DFT results

When (ethylcyclopentadienyl)(pyrrolyl)ruthenium adsorbed on a full inhibitor layer of acetic acid (bound by AcOH + OH* → C2H3O2* + H2O; 3.4 per nm²) on a-SiO$_2$ with an OH site density of 4.1 sites/nm² (1.45 nm² periodic slab model) is calculated with transition-state theory on ωB97M-V//r2SCAN+rVV10 (remark: not checked against measurements; one patch of a glass that a learned potential made; the slab has a lower form; with estimated vibrations), the Arrhenius activation energy for molecular desorption (250 °C) is 0.74 eV, the log10[k$_{des}$,mol (s⁻¹)] at 150 °C is 9.1, the log10[k$_{des}$,mol (s⁻¹)] at 250 °C is 10.8 and the log10[k$_{des}$,mol (s⁻¹)] at 350 °C is 11.9.